crystal, symmetry, case, theory, remark, misfit volume per P solute atom with respect to the pure host [Å3]
titanium nitride, "Fm-3m, #225", "ordered P-for-N substitution (1 per 8 N sites), neutral Ti8N7P cell of symmetry Fm-3m", DFT-r2SCAN, good to about 1 Å³, 12.1